First-principles data

We ran MS2 on Zn2SeS [P-4m2] (remark: doubtful: it includes the strain energy of another functional's geometry) and found that its formation energy referenced to the F4̄3m phases of ZnS and ZnSe is 6.033 meV per atom.
When Zn₄SeS₃ [P4̄3m] is calculated with MS2 (remark: doubtful: it includes the strain energy of another functional's geometry), the formation energy referenced to the F4̄3m phases of ZnS and ZnSe is 6.933 meV per atom.
We ran Stillinger-Weber (force field) on Zn₄Se₃S [P4̄3m] and found that its formation energy referenced to the F4̄3m phases of ZnS and ZnSe is 5.828 meV per atom.